{"formula": "zinc-blende gallium(III) arsenide", "case": "nearest-neighbor Hᵢ–Zn_Ga pair, charge 0, C3v symmetry, atom: the defect's H, with 1 As and 1 Zn as neighbours", "xc": "r2SCAN meta-GGA", "bond angle θ(As-H-Zn) [°]": 179}